First-principles data

AlN(10-10), with one NH2 on each top Al and one H on each top N, after replacing 2.2 NH2 per nm² by Br, reaction NH2(surface) + HBr(g) → Br(surface) + NH3(g), 0.93 nm² cell / rev-vdW-DF2//r2SCAN+rVV10 (remark: not checked against measurements) / mean reaction energy (from zero up to this coverage) -0.88 eV / mean reaction energy (from 1.1 per nm² up to this coverage) -0.85 eV
Cl-covered Au(111) at a coverage of 10.3 Cl atoms/nm², starting from the clean surface, reaction HCl(g) → Cl(surface) + 1/2 H2(g), in-plane supercell area: 0.87 nm2 / rev-vdW-DF2//r2SCAN+rVV10 (remark: r2SCAN+rVV10 missed its lab check; a rebuilt layer, which a real surface needn't reach) / mean reaction energy (from zero up to this coverage) 0.04 eV
Br-covered Ag(111) at a coverage of 4.6 Br atoms/nm², starting from the clean surface, reaction HBr(g) → Br(surface) + 1/2 H2(g), in-plane supercell area: 0.86 nm2 / rev-vdW-DF2//r2SCAN+rVV10 (remark: r2SCAN+rVV10 missed its lab check) / mean reaction energy (from zero up to this coverage) -1.19 eV
Ge(100)-(2×1):Cl (one Cl per dimer atom) with 12.5 O per nm² adsorbed, reaction H2O(g) → O(surface) + H2(g), in-plane supercell area: 1.28 nm2 / HSE06//r2SCAN+rVV10 (remark: r2SCAN+rVV10 missed its lab check on metals; a rebuilt layer, which a real surface needn't reach) / mean reaction energy (from zero up to this coverage) 0.23 eV
I-covered Nb(110) at a coverage of 1.1 I atoms/nm², starting from the clean surface, reaction I(g) → I(surface), in-plane supercell area: 0.92 nm2 / RPBE//r2SCAN+rVV10 (remark: r2SCAN+rVV10 missed its lab check) / mean reaction energy (from zero up to this coverage) -3.43 eV
rearranged form of bare C54-TiSi2(001), after adsorbing 5.1 F per nm², reaction HF(g) → F(surface) + 1/2 H2(g), 1.57 nm² cell / RPBE//r2SCAN+rVV10 (remark: not checked against measurements; a rebuilt layer, which a real surface needn't reach) / mean reaction energy (from zero up to this coverage) -1.48 eV
Cl-adsorbed β-Si<sub>3</sub>N<sub>4</sub>(0001) (rearranged, initially bare, 12.0 atoms/nm²), reaction HCl(g) → Cl(surface) + 1/2 H2(g), in-plane supercell area: 1.50 nm2 / r2SCAN+rVV10 (remark: not checked against measurements; a rebuilt layer, which a real surface needn't reach; its edge-sharing tetrahedra may be unusually reactive) / mean reaction energy (from zero up to this coverage) -0.61 eV
initially bare tetragonal SrTiO3(001), TiO2-ended, after replacing 9.9 O per nm² by 2 F each, reaction O(surface) + 2 HF(g) → 2 F(surface) + H2O(g), 1.21 nm² cell / HSE06//r2SCAN+rVV10 (remark: not checked against measurements; a rebuilt layer, which a real surface needn't reach; the slab may be too thin) / mean reaction energy (from zero up to this coverage) -2.07 eV / mean reaction energy (from 7.4 per nm² up to this coverage) -1.95 eV
(0001) surface of GaN, three quarters of its topmost gallium atoms capped by NH<sub>2</sub> and the remainder by NH<sub>3</sub>, after exchanging 8.6 NH<sub>2</sub> per square nanometer for chlorine, reaction NH2(surface) + HCl(g) → Cl(surface) + NH3(g), in-plane supercell area: 1.05 nm2 / RPBE//r2SCAN+rVV10 (remark: not checked against measurements; the polar slab has an unscreened field) / mean reaction energy (from zero up to this coverage) -0.76 eV / mean reaction energy (from 5.7 per nm² up to this coverage) -0.44 eV
H/Si<sub>0.5</sub>Ge<sub>0.5</sub>(100)-p(2×2) (buckled dimers) at 6.5 H nm⁻², from the clean surface, reaction 1/2 H2(g) → H(surface), in-plane supercell area: 1.23 nm2 / RPBE//r2SCAN+rVV10 (remark: r2SCAN+rVV10 missed its lab check on metals; one random arrangement of the alloy) / mean reaction energy (from zero up to this coverage) -0.60 eV / mean reaction energy (from 4.9 per nm² up to this coverage) -0.64 eV
CoSi<sub>2</sub>(111) with an Si-Co-Si surface trilayer, originally bare, with an adsorbed O density of 24.6 atoms nm⁻², reaction 1/2 O2(g) → O(surface), in-plane supercell area: 1.10 nm2 / RPBE//r2SCAN+rVV10 (remark: not checked against measurements; a rebuilt layer, which a real surface needn't reach; the slab may be too thin) / mean reaction energy (from zero up to this coverage) -3.51 eV / mean reaction energy (from 16.4 per nm² up to this coverage) -3.38 eV
Br/InP(110) with 1.4 Br atoms nm⁻² adsorbed on the originally clean surface, reaction 1/2 Br2(g) → Br(surface), in-plane supercell area: 1.47 nm2 / (RPA+rSE)@PBEsol//r2SCAN+rVV10 (remark: r2SCAN+rVV10 missed its lab check on metals) / mean reaction energy (from zero up to this coverage) -1.40 eV
initially clean cubic TaN(100) after adsorption of 5.2 O atoms per nm², reaction H2O(g) → O(surface) + H2(g), in-plane supercell area: 0.77 nm2 / r2SCAN+rVV10 (remark: not checked against measurements; a rebuilt layer, which a real surface needn't reach; the starting surface has a lower form) / mean reaction energy (from zero up to this coverage) -1.89 eV
initially bare Ru(10-10), after adsorbing 8.7 Cl per nm², reaction Cl(g) → Cl(surface), 0.92 nm² cell / RPBE//r2SCAN+rVV10 (remark: r2SCAN+rVV10 missed its lab check; r2SCAN+rVV10's magnetism here may be an artefact) / mean reaction energy (from zero up to this coverage) -3.07 eV
hydroxylated bixbyite Y2O3(111), with 3.1 bridging OH per nm², after adsorbing 3.1 HCl per nm², reaction HCl(g) → HCl(surface, split or whole), 1.94 nm² cell / rev-vdW-DF2//r2SCAN+rVV10 (remark: not checked against measurements; a rebuilt layer, which a real surface needn't reach) / mean reaction energy (from zero up to this coverage) -2.16 eV / mean reaction energy (from 2.1 per nm² up to this coverage) -1.87 eV
rearranged form of fluorinated α-Al2O3(1-102), with terminal F and bridging F, after replacing 0.8 O per nm² by 2 F each, reaction O(surface) + F2(g) → 2 F(surface) + 1/2 O2(g), 1.22 nm² cell / r2SCAN+rVV10 (remark: not checked against measurements; a rebuilt layer, which a real surface needn't reach) / mean reaction energy (from zero up to this coverage) -4.99 eV
diamond(111), with one H on each top C atom, after adsorbing 1.1 HF per nm², reaction HF(g) → HF(surface, split or whole), 0.88 nm² cell / RPA@PBEsol//r2SCAN+rVV10 (remark: r2SCAN+rVV10 missed its lab check on metals; a rebuilt layer, which a real surface needn't reach; this coverage is unstable against its neighbours, or a lower structure was missed) / mean reaction energy (from zero up to this coverage) 2.84 eV
initially unpassivated silicon (111), 2×2 adatom model with rest atoms, after adsorbing 5.2 fluorine atoms per nm², reaction F(g) → F(surface), in-plane supercell area: 1.53 nm2 / RPBE//r2SCAN+rVV10 (remark: r2SCAN+rVV10 missed its lab check on metals; a rebuilt layer, which a real surface needn't reach) / mean reaction energy (from zero up to this coverage) -5.30 eV
Cl/GaAs(110) with 13.3 Cl atoms nm⁻² adsorbed on the originally clean surface, reaction Cl(g) → Cl(surface), in-plane supercell area: 1.35 nm2 / HSE06//r2SCAN+rVV10 (remark: r2SCAN+rVV10 missed its lab check on metals; a rebuilt layer, which a real surface needn't reach) / mean reaction energy (from zero up to this coverage) -2.75 eV
Br-covered Rh(111) at a coverage of 5.4 Br atoms/nm², starting from the clean surface, reaction 1/2 Br2(g) → Br(surface), in-plane supercell area: 0.75 nm2 / r2SCAN+rVV10 (remark: this method missed its lab check; r2SCAN+rVV10's magnetism here may be an artefact) / mean reaction energy (from zero up to this coverage) -2.38 eV / mean reaction energy (from 4.0 per nm² up to this coverage) -2.29 eV
MgO(111) fluorinated to 13.1 bridging F per nm², then loaded with 6.6 adsorbed HF per nm², reaction HF(g) → HF(surface, split or whole), in-plane supercell area: 0.92 nm2 / r2SCAN+rVV10 (remark: not checked against measurements; a rebuilt layer, which a real surface needn't reach) / mean reaction energy (from zero up to this coverage) -1.26 eV / mean reaction energy (from 4.4 per nm² up to this coverage) -1.72 eV
initially bare 4H-SiC(11-20), after adsorbing 3.7 H per nm², reaction H(g) → H(surface), 1.07 nm² cell / HSE06//r2SCAN+rVV10 (remark: r2SCAN+rVV10 missed its lab check on metals) / mean reaction energy (from zero up to this coverage) -3.55 eV
initially bare Ir(100), after adsorbing 3.4 O per nm², reaction O(g) → O(surface), 1.18 nm² cell / rev-vdW-DF2//r2SCAN+rVV10 (remark: r2SCAN+rVV10 missed its lab check) / mean reaction energy (from zero up to this coverage) -5.19 eV
rearranged form of fluorinated β-Ga2O3(010), with terminal F and bridging F, after replacing 2.2 O per nm² by 2 F each, reaction O(surface) + 2 HF(g) → 2 F(surface) + H2O(g), 1.37 nm² cell / HSE06//r2SCAN+rVV10 (remark: not checked against measurements; a rebuilt layer, which a real surface needn't reach) / mean reaction energy (from zero up to this coverage) -0.85 eV